Simulation summary

Compound  Theory  Shortest Ir–Ir interatomic distance [angstrom]
Σ3 (111)[1-10] symmetric tilt grain boundary (coherent twin) in fcc Ir  DFT-r2SCAN  2.71